Calculated properties

PBEsol run on BiAlO3 [P4mm], Ge substituting for Bi, 1 in 8 (remark: doubtful: the cell isn't fully relaxed) finished: substitution energy = 1.4 eV